DFT results

With r2SCAN on HSE06 geometries, we obtain for a Re interstitial in diamond cubic silicon (defect charge 0, electron spin 1/2, roughly D2 local symmetry) (remark: sensitive to the k-mesh) a spin population summed over all Re atoms of 0.27 electrons and a spin population summed over all Si atoms of 0.73 electrons.